{"formula": "orthorhombic Cs2SnO2Se", "sg": "#63", "xc": "HSE", "computed direct band gap [eV]": 3.16}
{"formula": "scheelite-type SrWO4", "xc": "G0W0 from r2SCAN", "computed difference between the direct and fundamental G0W0 band gaps without excitonic effects [eV]": 0.00}
{"formula": "Ba8PdTe5O24", "sg": "C2/m", "xc": "r²SCAN", "remark": "the magnetic order is undecided", "total magnetic moment per atom [μ_B/atom]": 0.03}
{"formula": "tetragonal ordered Cs0.5Li0.5Br", "sg": "#129", "xc": "r2SCAN+rVV10", "mass per unit volume [g/cm3]": 3.85, "formation energy with respect to competing phases [meV/atom]": 1, "cohesive energy per atom [eV per atom]": 3.24}
{"formula": "triclinic SrSiB2O6", "sg": "#1", "xc": "HSE", "computed bandgap [eV]": 7.32}
{"formula": "hexagonal MnNi3", "sg": "#194", "case": "transition: Curie", "xc": "PBE linear response", "paramagnetic Curie temperature θ_p from linear-response theory [K]": 566, "spin-wave bandwidth (linear response) [meV]": 110, "spin wave stiffness coefficient calculated by the linear-response method [meV Å²]": 223}
{"formula": "monoclinic WTeO6", "sg": "#14", "xc": "r²SCAN", "mean atomic volume [Å³/atom]": 12.3}
{"formula": "tetragonal Tl2PdCl4", "sg": "#123", "case": "gap: HSE06, wavelength: 1550, thickness: 500", "xc": "an independent-particle absorption spectrum with spin-orbit coupling (PBE, with HSE06's shift)", "computed optical absorption edge minus bandgap (with SOC) [eV]": 1.92, "spread in the absorption edge across light polarizations with SOC [eV]": 0.37, "absorption coefficient at 1550 nm with SOC [per μm]": 0.00, "upper limit of solar power conversion efficiency (PCE) for a 500 nm film with SOC included [%]": 1.4, "index of refraction at λ = 1550 nm with spin–orbit interaction": 2.07, "SOC-included refractive-index anisotropy Δn at 1550 nm": 0.138}
{"formula": "BeCO3", "sg": "Ama2", "xc": "an optimally tuned hybrid (PBE-based)", "computed E_g,dir − E_g,fund (OT hybrid functional) [eV]": 0.30, "tuned short-range exact-exchange mixing parameter [%]": 37.6, "position variance ⟨r²⟩ − ⟨r⟩² of the tuning Wannier function [Å²]": 0.85}
{"formula": "CuBr2", "sg": "C2/m", "xc": "r2SCAN+rVV10", "mass per unit volume [g/cm3]": 4.93, "cohesive energy per atom [eV per atom]": 2.79, "measured": "density 4.77 g/cm³ (monoclinic, 298 K), cohesive energy 2.27 eV per atom (heats of formation)"}
{"formula": "rhombohedral Cs2CaMgF6", "sg": "#166", "xc": "r2SCAN0", "computed bandgap [eV]": 10.55}
{"formula": "triclinic ordered Cs0.5Na1.5ThF6", "sg": "#2", "xc": "r²SCAN", "total magnetic moment per atom [μ_B/atom]": 0.00}